compound, system, method, remark, electronic energy of reaction [eV], "free energy of reaction, ΔGr, at 200 °C and a partial pressure of 1 bar for each gas [eV]", "free energy of reaction, ΔGr, at 300 °C and a partial pressure of 1 bar for each gas [eV]", "free energy of reaction, ΔGr, at 400 °C and a partial pressure of 1 bar for each gas [eV]"
the reaction Mo(PhEt)2(g) + 8 HCHO(g) → Mo(s) + 8 C2H2(g) + 8 CO(g) + 10 H2(g), PhEt: ethylbenzene, rev-vdW-DF2, "this method missed its lab check, putting depositions too far uphill", 23.00, 8.68, 6.22, 3.74
reaction Ru(acac)2(CO)2(g) + 6 (CH3)2NNH2(g) → Ru(s) + 6 CH3NCH2(g) + 6 HCN(g) + 6 CO(g) + 13 H2(g), acac: acetylacetonate, optB88-vdW//rev-vdW-DF2, "this method missed its lab check, putting depositions too far uphill", 18.62, -1.97, -5.43, -8.92